We ran PBE0-D3(BJ) on gaseous cyclo[C(CH3)(SiH3)CHCHCHCH] and found that its longest bonded Si-H distance is 1.49 angstrom.